{"compound": "Be3 Fe1", "space_group": "P-4m2, no. 115", "method": "DFT-r2SCAN", "volume [Å³/atom]": 8.6}
{"compound": "MgPdO3", "space_group": "R-3", "method": "DFT-r2SCAN", "volume [Å³/atom]": 10.5}